Computed values

monoclinic (P21/c) HfO2 with Ba on 3.12% of the cation sites and compensating vacancies on 1.56% of the O sites, clamped to the polar phase's (111) plane at -1% biaxial strain, in its own lowest orientation, one quasi-random Hf31BaO63 cell by r²SCAN (remark: not checked against measurements) => calculated VBM–CBM gap (counting any defect levels) 4.58 eV
antipolar orthorhombic (Pbca) Hf0.5Zr0.5O2 doped with 6.25 cat.% Ce, clamped to the polar phase's (001) plane at -2% biaxial strain, in its own lowest orientation, one quasi-random Hf15Zr15Ce2O64 cell by r²SCAN+rVV10 (remark: not checked against measurements) => calculated VBM–CBM gap (counting any defect levels) 2.53 eV
180-degree domain wall lying in (010) in ferroelectric Pca21 Zr0.75Hf0.25O2, with the tetragonal pattern kept and the polar layers shifted by half a cell, cations ordered with one Hf in each 12-atom cell by HSE06 on r²SCAN+rVV10 geometries (remark: not checked against measurements) => calculated VBM–CBM gap (of a single domain, on the supercell's k-mesh) 5.59 eV, calculated VBM–CBM gap (with the walls, on the supercell's k-mesh) 5.46 eV, upward shift of the valence band top from its single-domain position 0.12 eV, change in conduction band minimum from the single-domain value -0.01 eV
SrZrO3 perovskite, (111) film at +2% biaxial strain, space group P21/c by DD-PBE0 on r²SCAN+rVV10 geometries (remark: not checked against measurements) => calculated VBM–CBM gap 5.63 eV
zinc blende GaN doped with 16.7% Y on the cation sites, stress-free, one quasi-random Ga40Y8N48 cell by r²SCAN+rVV10 (remark: the same calculation in HSE06 missed its lab check) => calculated VBM–CBM gap (counting any defect levels) 2.24 eV
Ge-substituted rutile TiO2 (2 Ge_Ti per 8-f.u. cell), one quasi-random cell, stress-free, space group Cm by DD-PBE0 on r²SCAN+rVV10 geometries (remark: not checked against measurements) => calculated VBM–CBM gap 3.03 eV
wurtzite GaN with Mg on 18.8% of the cation sites and compensating vacancies on 6.25% of the N sites, stress-free, one quasi-random Ga39Mg9N45 cell by HSE (remark: this method missed its lab check) => calculated VBM–CBM gap (counting any defect levels) 1.70 eV
zinc blende GaN doped with 41.7% Lu on the cation sites, stress-free, one quasi-random Ga28Lu20N48 cell by HSE06 on r²SCAN+rVV10 geometries (remark: this method missed its lab check) => calculated VBM–CBM gap (counting any defect levels) 3.06 eV
zinc blende Al0.67Sc0.33N doped with 2.08% Y on the cation sites, stress-free, one quasi-random Al31Sc16YN48 cell by HSE06 on r²SCAN+rVV10 geometries (remark: this method missed its lab check) => calculated VBM–CBM gap (counting any defect levels) 3.89 eV
polar orthorhombic (Pca21) ZrO2 with Ti on 9.38% of the cation sites, stress-free, one quasi-random Zr29Ti3O64 cell by HSE06 on r²SCAN+rVV10 geometries (remark: not checked against measurements) => calculated VBM–CBM gap (counting any defect levels) 4.72 eV
wurtzite Al0.67Sc0.33N with La on 16.7% of the cation sites, (0001) film at 0% biaxial strain, one quasi-random Al24Sc16La8N48 cell, uniform polarization reversal through the layered hexagonal structure by HSE06 on r²SCAN+rVV10 geometries => calculated VBM–CBM gap (at the transition state) 2.15 eV
Ga-doped layered hexagonal Al0.67Sc0.33N (8.33% of cation sites, layers held flat), stress-free, one quasi-random Al28Sc16Ga4N48 cell by HSE06 on r²SCAN+rVV10 geometries (remark: this method missed its lab check) => calculated VBM–CBM gap (counting any defect levels) 2.83 eV
a bilayer of MoSSe (Se-Mo-S from the bottom) on MoSSe (S-Mo-Se from the bottom) in AbA BaB stacking, sites lettered from the bottom, anions in capitals by HSE06 on r²SCAN+rVV10 geometries (remark: not checked against measurements) => calculated VBM–CBM gap 1.86 eV
orthorhombic HfO2 (Pbcn, nonpolar) doped with 3.12 cation% La and 1.56 anion% F, stress-free, one quasi-random Hf31LaO63F cell by r²SCAN (remark: not checked against measurements) => calculated VBM–CBM gap (counting any defect levels) 5.27 eV
polar orthorhombic (Pca21) HfO2 with Sc on 6.25% of the cation sites and compensating vacancies on 1.56% of the O sites, stress-free, one quasi-random Hf30Sc2O63 cell, uniform polarization reversal with the polar and spacer layers swapping roles by HSE06 on r²SCAN+rVV10 geometries (remark: another path to the same state is lower) => calculated VBM–CBM gap (at the transition state) 5.39 eV
polar orthorhombic (Pca21) ZrO2 with Sr on 3.12% of the cation sites and compensating vacancies on 1.56% of the O sites, (111) film at -1% biaxial strain, one quasi-random Zr31SrO63 cell, uniform polarization reversal with the polar and spacer layers swapping roles by HSE06 on r²SCAN+rVV10 geometries => calculated VBM–CBM gap (at the transition state) 5.22 eV
wurtzite Al0.75Sc0.25N doped with 16.7% In on the cation sites, stress-free, one quasi-random Al28Sc12In8N48 cell, uniform polarization reversal through the layered hexagonal structure by HSE06 on r²SCAN+rVV10 geometries => calculated VBM–CBM gap (at the transition state) 3.16 eV
t-ZrO2:Zn (P42/nmc) with 6.25% Zn on the cation sublattice and 3.12% charge-compensating V_O on the O sublattice, stress-free, one quasi-random Zr30Zn2O62 cell by LDA (remark: not checked against measurements) => calculated VBM–CBM gap (counting any defect levels) 3.87 eV
polar orthorhombic (Pca21) ZrO2 with Sb on 6.25% of the cation sites and compensating vacancies on 1.56% of the O sites, stress-free, one quasi-random Zr30Sb2O63 cell, uniform polarization reversal with oxygen crossing the cation planes, through Pbcm by HSE06 on r²SCAN+rVV10 geometries => calculated VBM–CBM gap (at the transition state) 3.30 eV
a 4-layer stack of WS2 in AbA BcB AbA BaB stacking, sites lettered from the bottom, anions in capitals by LDA (remark: not checked against measurements) => calculated VBM–CBM gap 0.99 eV
Na-Al co-doped h-BN-like ZnO (16.7% Na, 16.7% Al of cation sites), constrained to be planar, stress-free, one quasi-random Zn32Na8Al8O48 cell by HSE06 on r²SCAN+rVV10 geometries (remark: this method missed its lab check) => calculated VBM–CBM gap (counting any defect levels) 2.63 eV
oxygen-deficient Al-doped rutile TiO2 (2 Ti-site Al and 1 O vacancy in 8 f.u.), lowest arrangement found, (001) film at +2% biaxial strain, space group Cm by HSE06 on r²SCAN+rVV10 geometries (remark: not checked against measurements) => calculated VBM–CBM gap 3.79 eV
Lu/Ta co-doped tetragonal ZrO2 (P42/nmc) with 3.12% Lu and 3.12% Ta on the cation sites, stress-free, one quasi-random Zr30LuTaO64 cell by HSE06 on r²SCAN+rVV10 geometries (remark: not checked against measurements) => calculated VBM–CBM gap (counting any defect levels) 5.55 eV
TiO2 with a rutile-type crystal structure, (001) film at 0% biaxial strain, space group P42/mnm by HSE06 on r²SCAN+rVV10 geometries (remark: not checked against measurements) => calculated VBM–CBM gap 3.40 eV